First-principles data

CoC2O4·2H2O in C2/c; r2SCAN+U+rVV10; O 2p orbital occupancy per atom: 4.8; DOS-weighted average of E − E_VBM over occupied O 2p states: -4.35 eV
SnPd2BaS4 in I-42m, No. 121; r2SCAN; Sn 5p orbital occupancy per atom: 2.0; S 3p orbital occupancy per atom: 4.7; centre of gravity of the occupied S 3p states with respect to the Fermi energy: -3.98 eV
InNi2Hf2Sb in I-42d, No. 122; r2SCAN; In 5p orbital occupancy per atom: 2.6; DOS-weighted average of E − E_VBM over occupied In 5p states: -2.13 eV; Sb 5s orbital occupancy per atom: 1.5; DOS-weighted average of E − E_VBM over occupied Sb 5s states: -10.32 eV; Sb 5p orbital occupancy per atom: 3.7; DOS-weighted average of E − E_VBM over occupied Sb 5p states: -3.73 eV
Co2K6O7 in P2_1/c, No. 14; r2SCAN+U; K 3p orbital occupancy per atom: 6.0; DOS-weighted average of E − E_VBM over occupied K 3p states: -12.61 eV; Co 3d orbital occupancy per atom: 6.7; DOS-weighted average of E − E_VBM over occupied Co 3d states: -4.84 eV; O 2p orbital occupancy per atom: 5.1; DOS-weighted average of E − E_VBM over occupied O 2p states: -1.76 eV
GaFe2MnN in C2/m, No. 12; r2SCAN; Ga 4p orbital occupancy per atom: 2.7; centre of gravity of the occupied Ga 4p states with respect to the Fermi energy: -3.69 eV; N 2p orbital occupancy per atom: 4.3; centre of gravity of the occupied N 2p states with respect to the Fermi energy: -6.98 eV
AuNb7 in P4/mmm, No. 123; r2SCAN; Nb 4d orbital occupancy per atom: 4.2; centre of gravity of the occupied Nb 4d states with respect to the Fermi energy: -1.87 eV; Au 5d orbital occupancy per atom: 9.4; centre of gravity of the occupied Au 5d states with respect to the Fermi energy: -5.53 eV
La(OH)2I in P21/m; r2SCAN; H 1s orbital occupancy per atom: 0.3; DOS-weighted average of E − E_VBM over occupied H 1s states: -6.51 eV; I 5p orbital occupancy per atom: 5.4; DOS-weighted average of E − E_VBM over occupied I 5p states: -1.57 eV
VTi2Te4 in Cm, No. 8; r2SCAN; Te 5p orbital occupancy per atom: 4.5; DOS-weighted average of E − E_VBM over occupied Te 5p states: -3.37 eV
AuAgBaSe2 in Cmme, No. 67; r2SCAN+rVV10; Ag 4d orbital occupancy per atom: 9.9; DOS-weighted average of E − E_VBM over occupied Ag 4d states: -4.07 eV; Ba 5p orbital occupancy per atom: 6.0; DOS-weighted average of E − E_VBM over occupied Ba 5p states: -13.65 eV; Au 5d orbital occupancy per atom: 9.6; DOS-weighted average of E − E_VBM over occupied Au 5d states: -4.02 eV
MoCuRbCl6 in C2, No. 5; r2SCAN+U+rVV10; Cl 3p orbital occupancy per atom: 5.5; DOS-weighted average of E − E_VBM over occupied Cl 3p states: -2.51 eV
Fr2MnBr6 in Fm-3m; r2SCAN+U+rVV10; Mn 3d orbital occupancy per atom: 5.1; DOS-weighted average of E − E_VBM over occupied Mn 3d states: -3.92 eV; Br 4p orbital occupancy per atom: 5.5; DOS-weighted average of E − E_VBM over occupied Br 4p states: -1.38 eV
Cu6Ni in R-3m, No. 166; r2SCAN; Ni 3d orbital occupancy per atom: 9.0; centre of gravity of the occupied Ni 3d states with respect to the Fermi energy: -1.40 eV; Cu 3d orbital occupancy per atom: 9.8; centre of gravity of the occupied Cu 3d states with respect to the Fermi energy: -2.97 eV